DFT results

Compound, Symmetry, Case, Method, Remark, Result
tetragonal AuPt(110), P4/mmm, 5.9 Å film, DFT (PBEsol), -, mean distance to the nearest neighbour 2.776 Å; distance between the film's outermost nuclei 4.125 Å; shortest distance between two atoms 2.724 Å
wolframite-type ZnWO₄(001), -, 7.5 Å film, DFT (PBE), -, mean distance to the nearest neighbour 1.836 Å; distance between the film's outermost nuclei 7.093 Å; shortest distance between two atoms 1.752 Å
β-Co(001), -, 5.2 Å film, DFT (PBEsol), -, mean distance to the nearest neighbour 2.421 Å; distance between the film's outermost nuclei 3.383 Å; shortest distance between two atoms 2.421 Å
PdSe2, Pa-3, "(001) surface, 6.2 Å film", DFT (PBEsol), -, mean distance to the nearest neighbour 2.465 Å; distance between the film's outermost nuclei 4.635 Å; shortest distance between two atoms 2.441 Å
orthorhombic LaTe₃, Cmcm, "two-dimensional crystal, 1 layer", PBE+D3(BJ), -, mean distance to the nearest neighbour 3.171 Å; height between the outermost atoms 9.434 Å; lattice constant a 4.390 Å
MnFe3, P-6m2, "(11-20) surface, 7.3 Å film", DFT (PBEsol), doubtful, mean distance to the nearest neighbour 2.322 Å; distance between the film's outermost nuclei 5.898 Å; shortest distance between two atoms 2.281 Å
rhombohedral LiGaAsI(112̄0), R3m, 12.4 Å film, DFT (PBE), -, mean distance to the nearest neighbour 2.565 Å; distance between the film's outermost nuclei 11.22 Å; shortest distance between two atoms 2.378 Å
orthorhombic Ru₂Pt(001), Immm, 16.3 Å film, DFT (PBEsol), -, mean distance to the nearest neighbour 2.627 Å; distance between the film's outermost nuclei 14.62 Å; shortest distance between two atoms 2.595 Å
monoclinic ordered NiGe₀.₅Si₀.₅(100), P2₁, 13.8 Å film, DFT (PBEsol), -, mean distance to the nearest neighbour 2.339 Å; distance between the film's outermost nuclei 12.61 Å; shortest distance between two atoms 2.241 Å
orthorhombic ScTaB₂(100), Pmn2₁, 7.8 Å film, DFT (PBEsol), -, mean distance to the nearest neighbour 2.063 Å; distance between the film's outermost nuclei 6.684 Å; shortest distance between two atoms 1.739 Å
monoclinic HfSe₂(001), P2₁/c, 9.7 Å film, DFT (PBEsol), -, mean distance to the nearest neighbour 2.553 Å; distance between the film's outermost nuclei 9.170 Å; shortest distance between two atoms 2.447 Å
orthorhombic PdNiAlBi(110), Pmn2₁, 10.5 Å film, DFT (PBE), -, mean distance to the nearest neighbour 2.536 Å; distance between the film's outermost nuclei 8.678 Å; shortest distance between two atoms 2.404 Å
HfSnSe4, P2/m, "sheet, 1 layer", PBE+D3(BJ), -, mean distance to the nearest neighbour 2.691 Å; height between the outermost atoms 3.200 Å; lattice constant a 3.733 Å; lattice constant b 6.670 Å
rhombohedral GaAlO₃(0001), R3̄, 4.4 Å film, DFT (PBEsol), -, mean distance to the nearest neighbour 1.807 Å; distance between the film's outermost nuclei 2.759 Å; shortest distance between two atoms 1.785 Å
monoclinic ZrSn₂S₆, C2/m, "two-dimensional crystal, 2 layers", r²SCAN+D3(BJ), -, mean distance to the nearest neighbour 2.560 Å; height between the outermost atoms 8.903 Å; mean spacing of the layers 5.964 Å
orthorhombic WMo₂(010), Fmmm, 6.7 Å film, DFT (PBE), -, mean distance to the nearest neighbour 2.682 Å; distance between the film's outermost nuclei 4.333 Å; shortest distance between two atoms 2.681 Å
orthorhombic Ga₃PAs₂(100), Imm2, 7.9 Å film, DFT (PBEsol), -, mean distance to the nearest neighbour 2.369 Å; distance between the film's outermost nuclei 6.499 Å; shortest distance between two atoms 2.324 Å
rock salt HoS(110), -, 3.9 Å film, DFT (PBE), -, mean distance to the nearest neighbour 2.662 Å; distance between the film's outermost nuclei 2.118 Å; shortest distance between two atoms 2.662 Å
tetragonal PtCoGeSi(110), P4mm, 4.6 Å film, DFT (PBEsol), -, mean distance to the nearest neighbour 2.330 Å; distance between the film's outermost nuclei 2.576 Å; shortest distance between two atoms 2.212 Å
zinc-blende GaBi, F-43m, "(110) surface, 9.0 Å film", DFT (PBEsol), -, mean distance to the nearest neighbour 2.730 Å; distance between the film's outermost nuclei 7.337 Å; shortest distance between two atoms 2.720 Å
tetragonal PbO, P4/nmm, "two-dimensional crystal, 4 layers", rVV10, -, mean distance to the nearest neighbour 2.362 Å; height between the outermost atoms 17.52 Å; mean spacing of the layers 5.036 Å
β-NaS(112̄0), P6₃/mmc, 11.2 Å film, r2SCAN meta-GGA, -, mean distance to the nearest neighbour 2.462 Å; distance between the film's outermost nuclei 8.825 Å; shortest distance between two atoms 2.147 Å
orthorhombic SiWO₄(100), Cmmm, 12.7 Å film, DFT (PBEsol), -, mean distance to the nearest neighbour 1.818 Å; distance between the film's outermost nuclei 12.26 Å; shortest distance between two atoms 1.659 Å
ZnSnAsSb, R3m, "(11-20) surface, 8.5 Å film", DFT (PBEsol), -, mean distance to the nearest neighbour 2.542 Å; distance between the film's outermost nuclei 7.116 Å; shortest distance between two atoms 2.406 Å